Q: What does PBEsol give for a neutral Zn-site vacancy (VZn) (next to 4 Te) in CdZn$_3$S$_2$Te$_2$ (P3m1) (32 atoms per supercell, pure elements as reference) (remark: doubtful)?
A: The E$_f$ is 1.73 eV.